Computed values

| crystal | symmetry | system | functional | result |
|---|---|---|---|---|
| CdPSe3 | R-3 | - | HSE06@PBE | calculated smallest direct gap 2.335 eV |
| Nb$_3$Mo$_3$CuAl | R3, No. 146 | sheared by +1.2% between the [11-20] and [0001] axes | DFT (PBEsol) | mean distance to the nearest neighbour 2.553 Å; shortest distance from Mo to its first shell of neighbours 2.474 Å; longest distance from Mo to its first shell of neighbours 3.124 Å |